Calculated properties

| Crystal | Space group | System | Method | Result | measured |
|---|---|---|---|---|---|
| SnZnAg2S3 | P1, #1 | - | r2SCAN+rVV10 | density 5.52 g cm⁻³; energy relative to competing phases 65 meV atom⁻¹; cohesion energy 3.40 eV/atom | - |
| CoBTe3 | C2/m | - | r2SCAN+rVV10 | density 6.83 g cm⁻³; energy relative to competing phases 76 meV atom⁻¹; cohesion energy 3.81 eV/atom; DOS at EF 0.39 per eV per atom | - |
| Al3CuO6 | R-3, #148 | - | r²SCAN | density 4.57 g cm⁻³; energy relative to competing phases 45 meV atom⁻¹; cohesion energy 5.76 eV/atom | - |
| Ga2RhCo2 | I4/mmm, #139 | - | r2SCAN+rVV10 | density 9.65 g cm⁻³; energy relative to competing phases 37 meV atom⁻¹; cohesion energy 4.72 eV/atom; DOS at EF 0.62 per eV per atom | - |
| Ta3YN6 | Cmcm, #63 | - | r²SCAN | density 9.69 g cm⁻³; energy relative to competing phases 36 meV atom⁻¹; cohesion energy 7.07 eV/atom | - |
| Ca2OCl2 | R-3m, #166 | - | r2SCAN+rVV10 | density 2.67 g cm⁻³; energy relative to competing phases 169 meV atom⁻¹; cohesion energy 4.83 eV/atom | - |
| CuBi3 | Cmce | - | r2SCAN+rVV10 | density 10.42 g cm⁻³; energy relative to competing phases 143 meV atom⁻¹; cohesion energy 2.80 eV/atom; DOS at EF 0.49 per eV per atom | - |
| CaTcSiO5 | C2/c | - | r²SCAN | density 4.31 g cm⁻³; energy relative to competing phases 1 meV atom⁻¹; cohesion energy 6.07 eV/atom | - |
| AgCaAs | Pnma, #62 | - | r2SCAN+rVV10 | density 5.84 g cm⁻³; energy relative to competing phases 15 meV atom⁻¹; cohesion energy 3.71 eV/atom | - |
| SnZn3Se5 | C222, #21 | - | r2SCAN+rVV10 | density 5.34 g cm⁻³; energy relative to competing phases 21 meV atom⁻¹; cohesion energy 3.13 eV/atom | - |
| 3C-SiC | - | - | r2SCAN+rVV10 | density 3.23 g cm⁻³; energy relative to competing phases -324 meV atom⁻¹; cohesion energy 6.59 eV/atom | density 3.2 g/cm³ (cubic, 298 K), cohesive energy 6.34 eV per atom (β (cubic)) |
| GaGeTe | R-3m, #166 | - | r2SCAN+D4 | density 5.37 g cm⁻³; energy relative to competing phases -3 meV atom⁻¹ | density 5.46 g/cm³ (rhombohedral, calculated from lattice parameters, X-ray) |
| Sn2AsBr | R-3m, #166 | spin polarisation off | r2SCAN+rVV10 | density 5.76 g cm⁻³; cohesion energy 3.18 eV/atom; DOS at EF 0.035 per eV per atom | - |
| CoGeNS2 | Pnma, #62 | - | r2SCAN+rVV10 | density 4.70 g cm⁻³; energy relative to competing phases 110 meV atom⁻¹; cohesion energy 4.30 eV/atom | - |
| CuFeO2HF2 | P1, #1 | - | r2SCAN+U+rVV10 | density 4.78 g cm⁻³; energy relative to competing phases 25 meV atom⁻¹ | - |
| Gd4KH3Br8 | Pmm2, #25 | - | r²SCAN | density 4.76 g cm⁻³; energy relative to competing phases 38 meV atom⁻¹; cohesion energy 3.88 eV/atom | - |
| AgAlTi2O6 | R-3 | - | r²SCAN | density 4.95 g cm⁻³; energy relative to competing phases 89 meV atom⁻¹; cohesion energy 6.07 eV/atom | - |
| marcasite-type MnSb2 | Pnnm, #58 | - | GGA-PBEsol | density 7.97 g cm⁻³; energy relative to competing phases 5 meV atom⁻¹; DOS at EF 0.74 per eV per atom | - |
| AlSn2Bi | P3m1 | - | r2SCAN+rVV10 | density 5.88 g cm⁻³; energy relative to competing phases 20 meV atom⁻¹; cohesion energy 3.29 eV/atom; DOS at EF 0.04 per eV per atom | - |
| ZrTa5C2 | C2/m | - | r²SCAN | density 13.62 g cm⁻³; energy relative to competing phases 47 meV atom⁻¹; cohesion energy 8.08 eV/atom; DOS at EF 0.58 per eV per atom | - |
| BeFeS4C4N4 | P2/m, #10 | - | r2SCAN+rVV10 | density 2.42 g cm⁻³; energy relative to competing phases 364 meV atom⁻¹; cohesion energy 5.02 eV/atom | - |
| HgAu3V10Nb2 | Fmm2, #42 | - | r²SCAN | density 9.99 g cm⁻³; energy relative to competing phases 54 meV atom⁻¹; cohesion energy 4.45 eV/atom; DOS at EF 0.91 per eV per atom | - |
| Ga14Cu6Ni12Sc6Ge | R3, #146 | - | r²SCAN | density 7.47 g cm⁻³; energy relative to competing phases 28 meV atom⁻¹; cohesion energy 4.26 eV/atom; DOS at EF 0.52 per eV per atom | - |
| FeIr | P63/mmc | - | r²SCAN | density 15.48 g cm⁻³; energy relative to competing phases 85 meV atom⁻¹; cohesion energy 6.01 eV/atom; DOS at EF 0.70 per eV per atom | - |
| SnMn2SiO6 | P-1, #2 | - | r2SCAN+U+rVV10 | density 4.93 g cm⁻³; energy relative to competing phases 47 meV atom⁻¹ | - |
| NiIn3O6 | P21/c | - | r2SCAN+U | density 7.25 g cm⁻³; energy relative to competing phases 96 meV atom⁻¹ | - |
| Mn2ZrScSi2 | P21/c, #14 | - | r²SCAN | density 5.11 g cm⁻³; energy relative to competing phases 0 meV atom⁻¹; cohesion energy 4.98 eV/atom; DOS at EF 0.41 per eV per atom | - |
| W2OsCrNa4O12 | P-1, #2 | - | r2SCAN+U | density 6.75 g cm⁻³; energy relative to competing phases 36 meV atom⁻¹ | - |
| Zn2KPo2 | P-1, #2 | - | r²SCAN | density 5.96 g cm⁻³; energy relative to competing phases 53 meV atom⁻¹; cohesion energy 2.14 eV/atom | - |
| ZrGaO4 | C2/m, #12 | - | r²SCAN | density 5.01 g cm⁻³; energy relative to competing phases 82 meV atom⁻¹; cohesion energy 5.98 eV/atom | - |
| scheelite ScPO4 | - | - | r²SCAN | density 4.04 g cm⁻³; energy relative to competing phases 107 meV atom⁻¹; cohesion energy 6.19 eV/atom | ScPO4 (tetragonal, I41/amd): density 3.7 g/cm³ |
| Ni3VO8As | C2/m, #12 | - | r2SCAN+U | density 5.18 g cm⁻³; energy relative to competing phases -2 meV atom⁻¹ | - |